| Crystal | Symmetry | Theory | Remark | Mixing enthalpy with respect to Fm3̄m Sr₂AlTaO₆ and Fm3̄m Ba₂AlTaO₆ [meV/atom] |
|---|---|---|---|---|
| TaAlSrBaO₆ | F4̄3m | r2SCAN | doubtful: the cell and its end members may not have kept one structure | 8.272 |